{"compound": "ScSiTe3", "space_group": "R-3", "system": "temperature: 300", "method": "r2SCAN+rVV10", "c-axis lattice thermal conductivity at 300 K from the Boltzmann transport equation with r2SCAN [W/(m K)]": 1.13}
{"compound": "Mg6SiO8", "space_group": "Fm-3m", "method": "r2SCAN", "volumetric mass density [g/cm3]": 3.50, "formation energy ΔEcp relative to the most competing phases [meV atom⁻¹]": 45, "E_coh [eV atom⁻¹]": 5.49}